crystal, space group, case, method, remark, result, lab value
ordered Hf0.5Ti0.5VO4, "P1, no. 1", -, AM05, doubtful: it includes the strain energy of another functional's geometry, formation energy per atom -2.7 eV/atom, -
NaCl-type cadmium sulfide, -, "bismuth-for-sulfur substitution, 1 in 16", LAK, "doubtful: the moment doesn't fit the electron count, so bands are partly filled on this k-mesh", total spin magnetic moment of the cell 0.778 μB; largest on-site spin moment 0.280 μB, -
ordered Sn0.25Si0.75, "Cmcm, no. 63", "(001) surface plane, 8.0 Å film, hydrogen-capped", HSE06@PBE, -, electron affinity (EA) 3.2 eV, -
Cs2ZrBr3I3, "R3m, no. 160", -, DFT (r2SCAN), -, lattice parameter a 8.164 Å; unit-cell parameter c 19.66 Å, -
CsCl-type MgAu, -, "(110) surface plane, 4.6 Å film", DFT (PBEsol), -, surface energy 1.0 J/m2, -
ordered MgS0.6Te0.4, "I-4m2, no. 119", "(100) surface plane, 6.4 Å film", DFT (PBEsol), -, ionization potential 5.1 eV, -
ordered GeS0.5Te0.5, "Cm, no. 8", "(010) surface plane, 6.0 Å film", HSE06@PBE, -, computed lowest direct band-gap energy E_dir 1.073 eV, -
HfSnS4, "Imma, no. 74", "(110) surface plane, 7.7 Å film", DFT (PBEsol), -, surface energy 0.5 J/m2, -
AlN, F-43m, "(110) surface, 10.9 Å film", SCAN, -, ionization potential 5.8 eV, "AlN (P63mc): ionisation energy = 9.5 eV (air-exposed epitaxial film, unchanged after sputter and anneal, synchrotron ARUPS)"
high-temperature clinoenstatite (MgSiO3), C2/c, "(001) surface, 7.4 Å film", DFT (PBEsol), -, electron affinity (EA) 2.8 eV, -
trigonal Se, P3221, "Te substituting for Se, 1 in 27", DFT (r2SCAN), doubtful: it includes the strain energy of another functional's geometry, substitution energy E_sub 0.0 eV, -
SrPtAs, "P63/mmc, no. 194", -, DFT (PBE), doubtful, density of states N(E) averaged over approximately EF ± 0.4 eV 0.498 states/eV per atom, -
4H hexagonal silver, -, "(0001) surface plane, 4.8 Å film", DFT (PBEsol), -, surface energy 1.2 J/m2, Ag (Fm-3m): mean surface energy = 1.14 J/m² (crystal-vapor)
CoIr, "P4/mmm, no. 123", -, DFT (PBE), -, density of states N(E) averaged over approximately EF ± 0.4 eV 1.390 states/eV per atom; spin polarisation of the electronic states near the Fermi level -6.88 %; largest on-site spin moment 0.942 μB; orientationally averaged unscreened plasma frequency 7.595 eV; ab-plane unscreened plasma frequency 7.782 eV; c-axis Drude plasma frequency 7.206 eV, -
K2PtC2, "P-3m1, no. 164", "neutral oxygen interstitial defect, 30-atom cell, from the pure elements", DFT (PBEsol), -, ΔEf -0.8 eV, -
ordered Sn0.25Si0.75O2, "C2/m, no. 12", "neutral silicon vacancy (site 2 of 2), 48-atom cell", vdW-DF-cx, "doubtful: the moment doesn't fit the electron count, so bands are partly filled on this k-mesh", total spin magnetic moment of the cell 3.889 μB; largest on-site spin moment 0.580 μB, -